DFT results

1. Hf$_2$Se$_6$Zr (space group No. 12), 2D form, 1 layer: PBE+D3(BJ) formation energy -1.22 eV/atom
2. rock-salt NbC (space group Fm-3m), (001) surface, 4.5 Å film: GGA-PBE vacuum work function 3.38 eV; vs lab value: NbC (Fm-3m): work function = 3.8 eV
3. PtCu3 (space group C2/m), (010) surface, 6.8 Å film: GGA-PBEsol computed bandgap energy 0.00 eV; vs lab value: bulk PtCu3 (disordered fcc (A1), Fm-3m): band gap = 0 eV (metallic, no gap)
4. BrCl$_5$Co$_3$ (space group No. 8): rev-vdW-DF2 formation energy -0.65 eV/atom